Computed values

We ran RPBE on r²SCAN geometries on an extra B atom in amorphous Cu50Zr50 (relaxed from the largest voids, mean over sites) (remark: the same calculation in r2SCAN missed its lab check; a learned potential made the glass; single hops understate the barrier to diffusion) and found that its activation energy of the lowest-barrier elementary jump is 0.79 eV.
We ran RPBE on r²SCAN geometries on interstitial Ga in amorphous Ir$_{45}$Ta$_{55}$ (initial guess: largest voids, structure relaxed, mean across sites) (remark: the same calculation in r2SCAN missed its lab check; a learned potential made the glass; single hops understate the barrier to diffusion) and found that its activation energy of the lowest-barrier elementary jump is 1.36 eV.